Calculated properties

amorphous-phase InGaZnO4, In atom (bonded to 6 O; 3.10 Å from the defect) at an O vacancy (charge +2; the missing O was bonded to 2 Ga and 1 Zn; nearest metals Zn at 2.1 Å, Ga at 2.4 Å, Zn at 2.9 Å, Ga at 2.9 Å and In at 3.1 Å) by DFT-r2SCAN (remark: not checked against measurements; a learned potential made the glass; without the cell's charged background, about 0.2 eV higher per unit of positive charge; with the core hole its sign may differ) => initial-state In 1s binding-energy shift (relative to its element's mean in the defect-free film) -0.06 eV, initial-state In 1s binding-energy shift (relative to the same atom without the defect) 0.02 eV
amorphous-phase Ga2O3, O atom (of a hydroxyl; neighbours Ga at 1.88 Å (which has 4 O), Ga at 1.96 Å (6 O); H at 0.978 Å; 0.98 Å from the defect) at interstitial H (charge +1; as a hydroxyl; nearest metals Ga at 2.4 Å, Ga at 2.5 Å, Ga at 2.5 Å, Ga at 2.6 Å and Ga at 3.0 Å), broadening of 1 eV, energy axis shifted so the ZnO peak matches experiment by r²SCAN with half a core hole (remark: such values missed their lab check; a learned potential made the glass) => onset of the O K-edge absorption (where the cross-section reaches 0.25 Mb) 534.61 eV, centroid of the O K-edge absorption (over 528 to 548 eV) 540.68 eV, peak energy of the O K-edge absorption (1st of 3 peaks) 538.1 eV, peak energy of the O K-edge absorption (2nd of 3 peaks) 540.7 eV, peak energy of the O K-edge absorption (3rd of 3 peaks) 542.2 eV
α-cristobalite SiO2(101) with 4.9 single silanols per nm², band of the O-H stretch of hydrogen-bonded OH bonded to Si (the higher in wavenumber of 2 such; one mode per cell) at the reacting site before the step Ge-O-H* + HfCl4 → Ge-O-HfCl3* + HCl (earlier: GeCl4 binds at O-H and loses Cl as HCl, then H2O replaces the grafted group's Cl with OH, releasing HCl (three times)), 1.6 nm² cell by rev-vdW-DF2 (remark: not checked against measurements) => infrared intensity (per cell, field normal to the surface) 170 km/mol
CH3CCHCCH3 on Al-terminated Ni2Al3(10-11) by RPBE//rev-vdW-DF2 (remark: the same calculation in rev-vdW-DF2 missed its lab check) => formation energy (against CH4(g) and H2(g)) 5.23 eV
a-SiO2/a-InGaZnO4 stack, In atom (bonded to 5 O at 1.97 to 2.34 Å; 3.1 Å from the defect's centre; 0.4 Å into the amorphous SiO2 from the interface) at an O vacancy with added H and F (charge +2; 0.3 Å into the amorphous InGaZnO4 from the interface) in a stack by DFT-HSE06 (remark: one small model of the interface; includes a wider rearrangement of the stack) => intrinsic-atomic-orbital (IAO) charge of In (ground state) 1.32 e
gaseous Sn(O)Me, name: methyloxotin by binary-encounter-Bethe (BEB) theory on G0W0 levels//ωB97X-D3(BJ) (remark: this method missed its lab check) => peak total electron-impact ionization cross section 9.18 Å²
bilayer of α-In2Se3-type Ga2Te3 (fourfold side up) on α-In2Se3-type Ga2Te3 (fourfold side down) in AbBcA BcAaB stacking, sites labeled bottom to top, uppercase for anions and lowercase for cations by rev-vdW-DF2 (remark: not checked against measurements; rough, as the gap is nearly or fully closed; a layer's own planes slip at some shifts, so it may keep its form only by symmetry) => interlayer shear mode of rigid layers 14.5 cm-1, interlayer breathing mode of rigid layers 19.1 cm-1
atomic Si adsorbed on Si-terminated TaSi2(10-12) precovered with 11.8 Si per nm², 1.53 nm² cell by optB88-vdW//rev-vdW-DF2 (remark: the same calculation in rev-vdW-DF2 missed its lab check on clean surfaces; the surface itself rearranges) => formation energy (against SiH4(g) and H2(g)) -0.15 eV, change in adsorption energy from the clean surface (positive if weaker) 0.11 eV
c-HfO2 (100) slab in vacuum (Fm-3m, 6 cation layers), adsorbate density 2 H2O/25 Å² on each face by r²SCAN+rVV10 (remark: not checked against measurements; the film left that phase as it relaxed, and what it became depends on the search; sensitive to the arrangement of H) => mean bond length of O bound to 3 cations (at the face with the higher vacuum level) 2.07 Å, mean Bader charge of O bound to 3 cations (at the face with the higher vacuum level) -1.31 e, mean bond length of OH bound to 1 cation (at the face with the higher vacuum level) 2.11 Å, mean Bader charge of OH bound to 1 cation (at the face with the higher vacuum level) -0.69 e, mean bond length of OH bound to 2 cations (at the face with the higher vacuum level) 2.14 Å, mean Bader charge of OH bound to 2 cations (at the face with the higher vacuum level) -0.67 e
α-Al2O3 (space group R-3c), N on O's site next to Zr on Al's site, charge -1, spin 1/2, about C1 symmetry, nucleus: Al with 6 O at 1.84 to 2.00 Å, 3.47 Å from the atom with the most spin by PBEsol on HSE06 geometries (remark: the isotropic part lacks core polarization) => isotropic ²⁷Al hyperfine coupling a 24.8 MHz, axial ²⁷Al hyperfine coupling b (A∥ = a + 2b) 1.47 MHz
the aqueous cleavage of the Si-H bond of Si(OH)-H on an edge of a ten-atom cage cut from silicon and capped with H, as on a (100) face (a cluster model of silicon) by water (helped by NH3), 3 further explicit waters, etchant at 1 mol/L, associative path by ωB97M-V/C-PCM//B3LYP-D4 (remark: this method missed its lab check; rough, as its top isn't a saddle) => Gibbs energy barrier at 25 °C (largest rise from the reactants or any minimum reached first) 80.8 kJ/mol, log10 of the Eyring rate per bond in s⁻¹ (25 °C, 1 mol/L of etchant) -1.4
gas-phase abstraction from Al(C2H5)3 by atomic hydrogen to form Al(C2H4)(C2H5)2 and H2 by ωB97M-V//ωB97X-D3(BJ) => Eckart tunneling factor at the highest transition state (100 °C) 1.3, Eckart tunneling factor at the highest transition state (200 °C) 1.2, Eckart tunneling factor at the highest transition state (300 °C) 1.1, Eckart tunneling factor at the highest transition state (400 °C) 1.1
aqueous conversion of [Mn(SO4)(H2O)5]⁺ (octahedral, quintet, ligand bound by 1 sulfuryl O) to [Mn(HSO4)(OH)(H2O)4]⁺ (octahedral, quintet, ligand bound by 1 sulfuryl O, protonated at sulfuryl O), balanced by liquid water; ligand, in any protonation state: sulfate by ωB97M-V/SMD//B3LYP-D4 with no outer waters (remark: not checked against measurements) => standard Gibbs energy change at 25 °C 0.4 kJ/mol
gas-phase reaction MoH2Cp2 + cyclo[CH2SiH2CH2SiH2] → MoH(CH2SiH2CH2SiH3)Cp2, second reactant: a molecular model of a carbosilane ring of two Si; surface modeled: a low-k organosilicate by ωB97X-D3(BJ) => Hirshfeld charge on the Mo in the product 0.43 e, Hirshfeld charge on the Si at the reaction site in the product 0.29 e
cubic BN (F-43m) with Ge on 1.56% of the N sites (1.3×10²¹ cm⁻³), periodic array of neutral dopants, at the undoped r2SCAN lattice, site symmetry 3m, no spin-orbit coupling by LAK on r²SCAN geometries (remark: not checked against measurements; another form is close in energy, and other methods may prefer it) => dopant scattering potential for holes (rms matrix element times cell volume, between states 0.75 Å⁻¹ apart and 0.30 eV from the band edge) 15 eV Å³
La-doped antipolar orthorhombic Pbca ZrO2 with 6.25% La on the cation sites and 1.56% charge-compensating O vacancies on the O sites, epitaxial constraint: polar phase (001), biaxial strain -2%, orientation of lowest energy for this phase, 1 SQS, Zr30La2O63 by HSE06 on r²SCAN+rVV10 geometries (remark: not checked against measurements) => energy relative to the polar Pca21 film -26.2 meV per formula unit